ScGa2AlO6 (R3) by MACE-MPA-0+D3(BJ) (machine-learned potential) => lowest optical phonon at the zone centre (negative if imaginary) 164.8 cm⁻¹
BN (Fmm2) by DFT-LDA => lowest optical phonon at the zone centre (negative if imaginary) 759.7 cm⁻¹